Calculated properties

According to r²SCAN, Au3Ag2Bi3 [#193] has a lattice parameter a of 8.541 angstrom and a cell parameter along the c axis of 5.753 angstrom.